DFT results

Na2HfO3 [C2/m, no. 12]; r2SCAN; shallow-donor binding energy in the hydrogenic effective-mass approximation: 65.2 meV; effective Bohr radius of a hydrogenic donor: 9.3 Å; static relative permittivity εr screening a point charge: 11.9
PbInGe4N7 [P31c, no. 159]; r2SCAN; shallow-donor binding energy in the hydrogenic effective-mass approximation: 3.6 meV; effective Bohr radius of a hydrogenic donor: 55.8 Å; static relative permittivity εr screening a point charge: 36.6